Calculated properties

With HSE06, we obtain for B on C's site next to Be on Si's site in 4H-SiC in P63mc (in its lowest form at each charge) (remark: the pair may not be bound; not checked against measurements) a lowest principal value of the elastic dipole (positive if it expands the crystal) (charge -3, Fermi level at the valence band top) of 3.0 eV, a middle principal value of the elastic dipole (positive if it expands the crystal) (charge -3, Fermi level at the valence band top) of 3.3 eV and a highest principal value of the elastic dipole (positive if it expands the crystal) (charge -3, Fermi level at the valence band top) of 14.7 eV.